DFT results

At the r2SCAN+rVV10 level, Mo(C6H6)2 adsorbed on a full inhibitor layer of acetylacetone (enol) (bound by Hacac → C5H7O2* + ½ H2; 3.4 per nm²), less one molecule per cell, on TiN(100) (clean surface) (1.78 nm² cell) (remark: not checked against measurements; a structure isn't fully relaxed; its electronic state is in doubt) shows a molecular adsorption energy (negative if bound) of -0.53 eV.
According to PBEsol (partly with r2SCAN force constants) + T-matrix and Boltzmann transport, a Ga_Si center in silicon-I (charge -1, no free-carrier scattering, 1e20 defects/cm³) (remark: the same calculation in r2SCAN missed its lab check on dopants that give free carriers) has a mean phonon-defect scattering rate from the mass change alone (1 THz) of 0.078 ns⁻¹, a mean phonon-defect scattering rate from the mass change alone (1.5 THz) of 0.49 ns⁻¹, a mean phonon-defect scattering rate from the mass change alone (2 THz) of 2.2 ns⁻¹, a mean phonon-defect scattering rate from the mass change alone (3 THz) of 63 ns⁻¹, a mean phonon-defect scattering rate from the mass change alone (4 THz) of 49 ns⁻¹ and a mean phonon-defect scattering rate from the mass change alone (6 THz) of 31 ns⁻¹.
At the r2SCAN with half a core hole level, an O atom (neighbours Ga at 1.85 Å (which has 4 O), Ga at 1.94 Å (4 O), Zn at 1.96 Å (4 O)) in InGaZnO4 in the amorphous phase (defect-free, quenched sample 5, 1 eV broadening, energy scale calibrated to ZnO's measured peak) (remark: not checked against measurements; a learned potential made the glass) shows a peak cross-section of the O K-edge absorption (1st of 3 peaks) of 1.10 Mb, a peak cross-section of the O K-edge absorption (2nd of 3 peaks) of 1.27 Mb and a peak cross-section of the O K-edge absorption (3rd of 3 peaks) of 0.52 Mb.
According to DFT (r2SCAN), substitutional Ta on the W site in amorphous WN (mean over sites) (remark: not checked against measurements; a learned potential made the glass; sites were chosen for an easy hop of the host's atom) has a barrier to hop into a neighbouring W vacancy of 1.05 eV.
According to r2SCAN ΔSCF, a Ga atom (with a share of the trapped electrons; neighbours O at 1.92, 1.93 and 1.96 Å; nearest metal Ga at 2.58 Å; 1.51 Å from the defect) at an O vacancy (charge 0; the missing O was bonded to 2 Ga and 1 Zn; nearest metals Ga at 1.5 Å, Ga at 1.6 Å, Zn at 2.1 Å, Zn at 3.4 Å and Ga at 3.5 Å) in amorphous In-Ga-Zn oxide (In:Ga:Zn = 1:2:1) (remark: not checked against measurements; a learned potential made the glass) has a core-level Ga 2p binding-energy shift (relative to its element's mean in the defect-free film) of 0.02 eV.
At the B3LYP-D4/C-PCM level, the aqueous cleavage of the Hf-O bond of Hf(OH)3-OHf(OH)3 (a cluster model of HfO2) by acid hydrolysis with H3O⁺ (no further explicit waters, etchant at 1 mol/L, hydrolysis) (remark: this method missed its lab check; the metal has fewer neighbors than in many solids, so may react far more easily than its film; the metal may hold too few waters; with so few waters the separated reactants lie too high, so the etchant seems too reactive; ωB97M-V's barriers on metals are below measured ones; forms with a further bridge, which can be much lower, were left out) shows a Gibbs energy rise at 25 °C (between the two points that set ωB97M-V's barrier) of 59.5 kJ/mol.
According to RPBE//rev-vdW-DF2, the reaction Cu(acac)2* → Cu(acac)* + acac* on Al-terminated θ-CuAl2(001) precovered with 3.8 CH3 per nm² (1.83 nm² cell, acac: acetylacetonate) (remark: the surface itself rearranges; it may split as it lands; the barrier may be far too high, as the path may not begin at the reactant's lowest pose; the layer rearranges into a higher form than its reference, and a lower one may exist; the search may have missed a lower arrangement of the layer; an earlier saddle may be higher) has an activation barrier from the adsorbed reactant of 0.49 eV.
At the scalar-relativistic CCSD(T) level, an isolated neutral P–Cu atom pair (lowest electronic state found, relative to the separate atoms) (remark: not checked against measurements) shows an interaction energy (0.5 Å apart) of 838.7 eV, an interaction energy (0.6 Å apart) of 486.5 eV, an interaction energy (0.7 Å apart) of 275.5 eV, an interaction energy (0.8 Å apart) of 156.3 eV, an interaction energy (0.9 Å apart) of 92.01 eV and an interaction energy (1 Å apart) of 56.24 eV.
According to B3LYP-D4/C-PCM, the intermediate in the aqueous cleavage of the Si-O bond of Si(OSiH3)3-OH (a cluster model of SiO2) by water (helped by H3PO4) (3 further explicit waters, etchant at 1 mol/L, associative path; at this point: adduct) has a Si-O distance (bond to the leaving group) of 1.969 Å.
According to DFT (r2SCAN), an O atom (bonded to 1 In, 1 Ga and 1 Zn; 3.95 Å from the defect) at interstitial H (charge +1; as a hydroxyl; nearest metals Ga at 2.4 Å, Ga at 2.7 Å, In at 2.8 Å, Ga at 3.1 Å and Ga at 3.4 Å) in amorphous oxide with a metal composition of In:Ga:Zn = 3:2:1 (remark: not checked against measurements; a learned potential made the glass; without the cell's charged background, about 0.2 eV higher per unit of positive charge; with the core hole its sign may differ) has an initial-state O 1s binding-energy shift (relative to its element's mean in the defect-free film) of -0.66 eV and an initial-state O 1s binding-energy shift (relative to the same atom without the defect) of 0.08 eV.
According to a collision-limit estimate on CCSD(T)//PBE0-D3(BJ), the gas-phase reaction PbEt4 → PbEt3 + Et (remark: not checked against measurements) has a log10 of an upper bound on the high-pressure rate constant in s⁻¹ (200 °C) of -4.9, a log10 of an upper bound on the high-pressure rate constant in s⁻¹ (300 °C) of -0.6 and a log10 of an upper bound on the high-pressure rate constant in s⁻¹ (400 °C) of 2.4.
According to RPBE//rev-vdW-DF2, the reaction Mo(EtCp)* → Mo(cyclo[C(CH2CH2)CHCHCHCH])* + H* on Mo(110) (remark: this method puts whole depositions too far uphill) has a reaction energy (each species adsorbed separately) of -0.13 eV.